Calculated properties

compound; space group; case; theory; migration barrier for Cl by vacancies in all three directions [eV]
alpha-CsCl; Pm-3m; ion: Cl, by: vacancy, directions: 3; r2SCAN (on a learned potential's structures, which DFT didn't relax again where its forces were small, with any size correction from that potential's own relaxations); 0.38